* A-La2O3, Sb atom occupying a La lattice site, charge -1, spin 1/2, about Cs symmetry, nucleus: O with 1 Sb at 2.04 Å and 3 La at 2.44 to 2.46 Å, 2.04 Å from the atom with the most spin: HSE06 (remark: this charge is never the stable one) a_iso(¹⁷O) -8.25 MHz, A_dip(¹⁷O) (A∥ = A_iso + 2A_dip) -6.93 MHz, e²qQ/h for ¹⁷O -4.28 MHz, quadrupole asymmetry parameter 0.04, local spin population from Voronoi analysis 0.051 electrons, l = 0 projected spin population in the atom's PAW sphere 0.001 electrons